{"formula": "pristine (10-10) face of AlN", "case": "ordered monolayer of the carboxylic acid C12H22O2 (R-COOH → RCOO* + H*, R = undec-10-enyl, H* on a surface anion), 2.59 molecules per square nanometre, with 2 in the computational cell", "xc": "optB88-vdW on rev-vdW-DF2 geometries", "remark": "this kind of calculation missed its lab check; such changes were mostly too negative", "vacuum level shift ΔE_vac on coating, excluding band bending [eV]": -1.19}
{"formula": "Si(110), with one H on each top Si atom", "case": "ordered monolayer of the alkene C20H40 (Si-H* + R-CH=CH2 → Si-CH2CH2R*, R = octadecyl), 3.19 molecules per nm², 2 per cell", "xc": "r²SCAN+rVV10 on rev-vdW-DF2 geometries", "remark": "this kind of calculation missed its lab check; such changes were mostly too negative", "vacuum level shift ΔE_vac on coating, excluding band bending [eV]": -0.55}
{"formula": "unmodified aluminum (111)", "case": "ordered monolayer of the thiol C10H5F17S (R-SH → RS* + ½ H2, R = 1H,1H,2H,2H-perfluorodecyl), 3.63 molecules per square nanometre, with 1 in the computational cell", "xc": "BEEF-vdW on rev-vdW-DF2 geometries", "remark": "this kind of calculation missed its lab check; such changes were mostly too negative; a thicker slab binds a little more weakly", "work function shift ΔΦ on coating [eV]": 0.57}
{"formula": "clean β-Mo2N (001) surface", "case": "ordered monolayer of the thiol C6H6S (R-SH → RS* + ½ H2, R = phenyl), 3.69 molecules per square nanometre, with 2 in the computational cell", "xc": "r²SCAN+rVV10 on rev-vdW-DF2 geometries", "remark": "this kind of calculation missed its lab check; r2SCAN+rVV10's magnetism here may be an artefact; such changes were mostly too negative; a ring has leant over, and binds through its carbons", "work function shift ΔΦ on coating [eV]": -0.78}
{"formula": "bare rutile TiO2(110)", "case": "ordered monolayer of the carboxylic acid C7HF5O2 (R-COOH → RCOO* + H*, R = pentafluorophenyl, H* on a surface anion), 2.61 molecules per square nanometre, with 1 in the computational cell", "xc": "optB88-vdW on rev-vdW-DF2 geometries", "remark": "this kind of calculation missed its lab check; sensitive to the slab's thickness; such changes were mostly too negative", "vacuum level shift ΔE_vac on coating, excluding band bending [eV]": -0.63}
{"formula": "unmodified nickel (111)", "case": "ordered monolayer of the amine C6H7N (R-NH2 → RNH2*, R = phenyl), 3.21 molecules per square nanometre, with 1 in the computational cell", "xc": "optB88-vdW on rev-vdW-DF2 geometries", "remark": "this kind of calculation missed its lab check; such changes were mostly too negative; noisy by about 0.05 eV", "work function shift ΔΦ on coating [eV]": -1.99}
{"formula": "pristine (100) face of ZrN", "case": "ordered monolayer of the carboxylic acid C19H38O2 (R-COOH → RCOO* + ½ H2, R = octadecyl), 4.77 molecules per square nanometre, with 1 in the computational cell", "xc": "rev-vdW-DF2", "remark": "this kind of calculation missed its lab check; such changes were mostly too negative", "work function shift ΔΦ on coating [eV]": 0.17}
{"formula": "unmodified cobalt (0001)", "case": "ordered monolayer of the thiol C6H5F9S (R-SH → RS* + ½ H2, R = 1H,1H,2H,2H-perfluorohexyl), 3.81 molecules per square nanometre, with 2 in the computational cell", "xc": "optB88-vdW on rev-vdW-DF2 geometries", "remark": "this kind of calculation missed its lab check; such changes were mostly too negative; noisy by about 0.05 eV", "work function shift ΔΦ on coating [eV]": 0.39}
{"formula": "bare tetragonal SrTiO3(001), SrO-ended", "case": "ordered monolayer of the alcohol C10H5F17O (R-OH → RO* + H*, R = 1H,1H,2H,2H-perfluorodecyl, H* on a surface anion), 1.65 molecules per square nanometre, with 1 in the computational cell", "xc": "rev-vdW-DF2", "remark": "this kind of calculation missed its lab check; such changes were mostly too negative", "vacuum level shift ΔE_vac on coating, excluding band bending [eV]": 0.38}
{"formula": "bare rutile SnO2(110)", "case": "ordered monolayer of the sulfonic acid C12H26O3S (R-SO3H → RSO3* + H*, R = dodecyl, H* on a surface anion), 3.11 molecules per square nanometre, with 2 in the computational cell", "xc": "r²SCAN+rVV10 on rev-vdW-DF2 geometries", "remark": "this kind of calculation missed its lab check; sensitive to the slab's thickness; such changes were mostly too negative", "vacuum level shift ΔE_vac on coating, excluding band bending [eV]": -1.52}
{"formula": "bare rutile GeO2(110)", "case": "ordered monolayer of the alcohol C4H10O (R-OH → RO* + H*, R = butyl, H* on a surface anion), 3.74 molecules per square nanometre, with 2 in the computational cell", "xc": "BEEF-vdW on rev-vdW-DF2 geometries", "remark": "this kind of calculation missed its lab check; sensitive to the slab's thickness; such changes were mostly too negative; protons moved, so the layer isn't quite the equation's product", "vacuum level shift ΔE_vac on coating, excluding band bending [eV]": -2.25}
{"formula": "pristine (110) face of NiAl", "case": "ordered monolayer of the phosphonic acid C4H11O3P (R-PO(OH)2 → RPO3* + H2, R = butyl), 3.46 molecules per square nanometre, with 2 in the computational cell", "xc": "rev-vdW-DF2", "remark": "this kind of calculation missed its lab check; such changes were mostly too negative; the molecules pull a cation off the surface, and may etch it", "work function shift ΔΦ on coating [eV]": -1.74}
{"formula": "unmodified rhodium (111)", "case": "ordered monolayer of the phosphonic acid C11H23O3P (R-PO(OH)2 → RPO3H* + ½ H2, R = undec-10-enyl), 3.22 molecules per square nanometre, with 1 in the computational cell", "xc": "optB88-vdW on rev-vdW-DF2 geometries", "remark": "this kind of calculation missed its lab check; such changes were mostly too negative; noisy by about 0.05 eV", "work function shift ΔΦ on coating [eV]": -1.10}
{"formula": "bare MgO(100)", "case": "ordered monolayer of the thiol C18H38S (R-SH → RS* + H*, R = octadecyl, H* on a surface anion), 4.55 molecules per nm², 2 per cell", "xc": "BEEF-vdW on rev-vdW-DF2 geometries", "remark": "this kind of calculation missed its lab check; such changes were mostly too negative; protons moved, so the layer isn't quite the equation's product", "vacuum level shift ΔE_vac on coating, excluding band bending [eV]": 0.72}
{"formula": "uncoated wurtzite-phase ZnO (10-10)", "case": "ordered monolayer of the phosphonic acid C11H26NO3P (R-PO(OH)2 → RPO3H* + H*, R = 11-aminoundecyl, H* on a surface anion), 2.98 molecules per square nanometre, with 1 in the computational cell", "xc": "r²SCAN+rVV10 on rev-vdW-DF2 geometries", "remark": "this kind of calculation missed its lab check; such changes were mostly too negative", "vacuum level shift ΔE_vac on coating, excluding band bending [eV]": -1.31}
{"formula": "4H-SiC(0001), with one OH on each top Si atom", "case": "ordered monolayer of the silanetriol C11H24O3Si (O-H* + R-Si(OH)3 → O-Si(OH)2R* + H2O, R = undec-10-enyl), 4.07 molecules per nm², 1 per cell", "xc": "r²SCAN+rVV10 on rev-vdW-DF2 geometries", "remark": "this kind of calculation missed its lab check; on the hexagonally stacked one of this polytype's two terraces; such changes were mostly too negative; the silanes aren't cross-linked; the uncoated slab has two close forms, which differ in work function", "vacuum level shift ΔE_vac on coating, excluding band bending [eV]": 1.28}